Task: estimate the r2SCAN+rVV10 result for MnSe2 (R-3m).
Answer: Mn–Se nearest-neighbor distance 2.48 Å

Task: estimate the r2SCAN result for C on O's site next to Sr on Hf's site in monoclinic HfO2 (P21/c).
Answer: (-1/-2) defect level above the top of the valence band 2.87 eV, (-2/-3) defect level above the top of the valence band 3.08 eV and (-3/-4) defect level above the top of the valence band 3.47 eV